{"formula": "P213 ZrOS(110) on Pnma LaInO3(001), fit 2", "xc": "r2SCAN+rVV10", "work of separation [J/m²]": 2.02, "shortest distance across [Å]": 2.01, "interface dipole [eV]": 1.27}
{"formula": "hexagonal Re(10-10)/triclinic Te₃SeO₈(001)", "xc": "r2SCAN+rVV10", "remark": "this method failed a lab check: work of separation", "work of separation [J/m²]": 2.69}